Computed values

Compound, Case, Functional, Remark, Result
pristine copper (111) substrate, "surface Cu atom (bonded to 9 Cu, and to C of the adsorbate; 0.1 Å above the adsorbate-free surface's top heavy atom) beside reacted LaCp3 (split into C10H10La (on Cu) and C5H5 (on Cu)), coverage 1.14 per nm²", PBEsol ΔSCF on r2SCAN+rVV10 geometries, "its lab check passed, but had no case like this; other products may be lower", "Cu 2p3/2 core-level binding energy (CLBE, Fermi-level reference, aligned to one measured peak) 932.75 eV; Cu 2p3/2 BE shift from the substrate signal -0.06 eV"
bare Cu2O(111), "surface Cu atom (bonded to H and O, and to Si of the adsorbate; 0.6 Å below the adsorbate-free surface's top heavy atom; one of 2 alike) beside reacted Si2H6 (split into SiH3 (on Cu and O) and SiH3 (on Cu)), coverage 0.81 per nm²", HSE06 ΔSCF on r2SCAN+rVV10 geometries, "its lab check passed, but had no case like this; another termination may be more stable; the surface is metastable, as it has a lower form; includes a rearrangement of the slab; its calibration, in a metal, may not carry over; other products may be lower; less sure for a transition metal in a compound", binding energy E_b of the copper 2p3/2 level with respect to the vacuum level of the surface without adsorbates (calibrated to one measured line) 938.37 eV